First-principles data

BaOCl (C2/m, no. 12) was studied in PBEsol, where its calculated direct gap E<sub>g</sub>,dir equals 2.485 eV. Within MACE-MPA-0 (machine-learned potential), Nb4B2TiSe (P-6m2) is found to have a bulk modulus B<sub>0</sub> of 148 GPa.